DFT results

transition-state theory with Eckart tunneling on PBE0-D3(BJ)//ωB97X-D3(BJ) predicts that gas-phase abstraction from AlCl3 by atomic hydrogen to form AlCl2 and HCl has a log10 of the rate constant in cm³ molecule⁻¹ s⁻¹ (100 °C, high-pressure limit) of -16.6, a log10 of the rate constant in cm³ molecule⁻¹ s⁻¹ (200 °C, high-pressure limit) of -15.2, a log10 of the rate constant in cm³ molecule⁻¹ s⁻¹ (300 °C, high-pressure limit) of -14.3 and a log10 of the rate constant in cm³ molecule⁻¹ s⁻¹ (400 °C, high-pressure limit) of -13.7.